Simulation summary

compound; symmetry; theory; result
Nb6VW2; C2/m; r²SCAN; "Nb 4d partial density of states at the Fermi level per eV per Nb atom 0.96; V 3d partial density of states at the Fermi level per eV per V atom 1.32; W 5d partial density of states at the Fermi level per eV per W atom 0.69"
SnTaS4; #12; r2SCAN+rVV10; "Sn 5s partial density of states at the Fermi level per eV per Sn atom 0.39; Sn 5p partial density of states at the Fermi level per eV per Sn atom 0.035; Ta 5d partial density of states at the Fermi level per eV per Ta atom 1.37; S 3p partial density of states at the Fermi level per eV per S atom 0.17"
CoNi7; #225; r²SCAN; "Co 3d partial density of states at the Fermi level per eV per Co atom 1.05; Ni 3d partial density of states at the Fermi level per eV per Ni atom 0.90"
Ba2Pt4GeAs3; #115; r²SCAN; "Ba 5d partial density of states at the Fermi level per eV per Ba atom 0.48; Pt 5d partial density of states at the Fermi level per eV per Pt atom 0.45; Ge 4s partial density of states at the Fermi level per eV per Ge atom 0.11; Ge 4p partial density of states at the Fermi level per eV per Ge atom 0.36; As 4s partial density of states at the Fermi level per eV per As atom 0.060; As 4p partial density of states at the Fermi level per eV per As atom 0.54"
La3SbTe2; P-3m1; r2SCAN+rVV10; "La 5d partial density of states at the Fermi level per eV per La atom 0.75; La 4f partial density of states at the Fermi level per eV per La atom 0.16; Sb 5s partial density of states at the Fermi level per eV per Sb atom 0.002; Sb 5p partial density of states at the Fermi level per eV per Sb atom 0.083; Te 5s partial density of states at the Fermi level per eV per Te atom 0.004; Te 5p partial density of states at the Fermi level per eV per Te atom 0.065"
MnTi3Se6; R-3; r²SCAN; "Mn 3d partial density of states at the Fermi level per eV per Mn atom 0.17; Ti 3d partial density of states at the Fermi level per eV per Ti atom 1.22; Se 4p partial density of states at the Fermi level per eV per Se atom 0.074"
Y5Ru2Ga; I4/mcm; r²SCAN; "Y 4d partial density of states at the Fermi level per eV per Y atom 0.69; Ru 4d partial density of states at the Fermi level per eV per Ru atom 0.38; Ga 4s partial density of states at the Fermi level per eV per Ga atom 0.019; Ga 4p partial density of states at the Fermi level per eV per Ga atom 0.42"
FeCo2CuN; #123; r²SCAN; "Fe 3d partial density of states at the Fermi level per eV per Fe atom 0.98; Co 3d partial density of states at the Fermi level per eV per Co atom 0.65; Cu 3d partial density of states at the Fermi level per eV per Cu atom 0.19; N 2p partial density of states at the Fermi level per eV per N atom 0.14"
Li2AgAl; F-43m; r²SCAN; "Ag 4d partial density of states at the Fermi level per eV per Ag atom 0.065; Al 3p partial density of states at the Fermi level per eV per Al atom 0.83"
Pt2Ge3; #11; r²SCAN; "Pt 5d partial density of states at the Fermi level per eV per Pt atom 0.19; Ge 4s partial density of states at the Fermi level per eV per Ge atom 0.049; Ge 4p partial density of states at the Fermi level per eV per Ge atom 0.33"
AuTlSb; Pna21; r2SCAN+rVV10; "Au 5d partial density of states at the Fermi level per eV per Au atom 0.048; Tl 6s partial density of states at the Fermi level per eV per Tl atom 0.035; Tl 6p partial density of states at the Fermi level per eV per Tl atom 0.20; Sb 5s partial density of states at the Fermi level per eV per Sb atom 0.026; Sb 5p partial density of states at the Fermi level per eV per Sb atom 0.18"
Ta2Cr4Al3C3; #15; r²SCAN; "Ta 5d partial density of states at the Fermi level per eV per Ta atom 0.29; Cr 3d partial density of states at the Fermi level per eV per Cr atom 0.57; Al 3p partial density of states at the Fermi level per eV per Al atom 0.059; C 2p partial density of states at the Fermi level per eV per C atom 0.034"
LaPt2Ga; #62; r²SCAN; "La 5d partial density of states at the Fermi level per eV per La atom 0.38; La 4f partial density of states at the Fermi level per eV per La atom 0.062; Pt 5d partial density of states at the Fermi level per eV per Pt atom 0.17; Ga 4s partial density of states at the Fermi level per eV per Ga atom 0.055; Ga 4p partial density of states at the Fermi level per eV per Ga atom 0.46"
LaRhSn2; #63; r²SCAN; "La 5d partial density of states at the Fermi level per eV per La atom 0.56; La 4f partial density of states at the Fermi level per eV per La atom 0.085; Rh 4d partial density of states at the Fermi level per eV per Rh atom 0.42; Sn 5s partial density of states at the Fermi level per eV per Sn atom 0.038; Sn 5p partial density of states at the Fermi level per eV per Sn atom 0.28"
Sc4PtSnO; #63; r²SCAN; "Sc 3d partial density of states at the Fermi level per eV per Sc atom 0.65; Pt 5d partial density of states at the Fermi level per eV per Pt atom 0.12; Sn 5s partial density of states at the Fermi level per eV per Sn atom 0.004; Sn 5p partial density of states at the Fermi level per eV per Sn atom 0.094; O 2p partial density of states at the Fermi level per eV per O atom 0.026"
ZrFe4Zn8; #139; r²SCAN; "Zr 4d partial density of states at the Fermi level per eV per Zr atom 1.05; Fe 3d partial density of states at the Fermi level per eV per Fe atom 1.05; Zn 3d partial density of states at the Fermi level per eV per Zn atom 0.017"